Computed values

[SCAN+rVV10] CaY2ZrO6 (calcium yttrium zirconium oxide) (#146) (remark: doubtful): directionally averaged hole effective mass (harmonic mean) = 2.778 m0
[WC] SrZrSbAsO8 (#8) (remark: doubtful): directionally averaged hole effective mass (harmonic mean) = 4.000 m0
[mBEEF] CdSc4Sb4Se (R3m), on the lattice of CdAl4Sb4Se: directionally averaged hole effective mass (harmonic mean) = 1.637 m0
[PBEsol] ThSF2 (#59): directionally averaged hole effective mass (harmonic mean) = 0.573 m0, arithmetic mean of the Voigt and Reuss shear moduli = 48.82 GPa, E_VRH = 129.8 GPa, Poisson's ratio (Hill) = 0.329, polycrystalline longitudinal sound velocity = 4.916 km s⁻¹
[LDA] α-beryllium iodide: directionally averaged hole effective mass (harmonic mean) = 2.221 m0
[r²SCAN] ZrSnS4 (zirconium tin sulfide) (#115) (remark: doubtful): directionally averaged hole effective mass (harmonic mean) = 0.755 m0
[TASK] ordered Mg0.5Cd0.5S0.875Se0.125 (#156), on the lattice of Mg4Zn4S7Se: directionally averaged hole effective mass (harmonic mean) = 0.691 m0
[MS0] C32H34N2O2Te2 (#2): directionally averaged hole effective mass (harmonic mean) = 2.867 m0
[r²SCAN] Li5PS (#123): directionally averaged hole effective mass (harmonic mean) = 0.455 m0
[r²SCAN] YLu2NbO7 (yttrium lutetium niobium oxide) (#63), on the lattice of LaLu2NbO7: directionally averaged hole effective mass (harmonic mean) = 1.912 m0
[r2SCAN+D3(BJ)] HgB2C8N8 (P-3m1), at 1 GPa (remark: doubtful): directionally averaged hole effective mass (harmonic mean) = 3.656 m0
[r2SCAN+D3(BJ)] H2InCl5 (P1), on the lattice of H2GaCl5: directionally averaged hole effective mass (harmonic mean) = 1.540 m0
[r²SCAN] PbAgAsS4 (I-4): directionally averaged hole effective mass (harmonic mean) = 0.736 m0
[r²SCAN] Ag4La3SbO4S4 (I4mm): directionally averaged hole effective mass (harmonic mean) = 1.130 m0
[vdW-DF-C09] LaNa3Se3 (lanthanum sodium selenide) (#148): directionally averaged hole effective mass (harmonic mean) = 0.856 m0
[PBEsol] H3GaNF3 (#39), +0.75% biaxial strain in the (010) plane (remark: doubtful): directionally averaged hole effective mass (harmonic mean) = 4.357 m0